the (103) LiAg₇Mg₁₆Ga₈Te₃₂ surface (space group I4̄2m) was studied in r2SCAN, where its surface energy per unit area equals 0.47 J/m^2.

CuGePSe (space group R3m) was studied in r2SCAN, where its ΔHf equals -0.20 eV/atom.